* rhombohedral LaTlSeTe (11-20) surface [R3m], 6.7-Å-thick slab: HSE06 theoretical energy gap 1.63 eV
* tetragonal YbNi4As2 (001) surface [P42/mnm], 9.2-Å-thick slab: PBEsol γ_surf 1.79 J m⁻²
* monoclinic Pd3PtGe2 [C2/c]: PBEsol density of states within about 0.4 eV of the Fermi energy 0.212 states/eV per atom
* L12 TiIr3 [Pm-3m], Lu substituting for Ti, 1 in 8: vdW-DF2 (remark: doubtful: it includes the strain energy of another functional's geometry) ΔE_sub 0.60 eV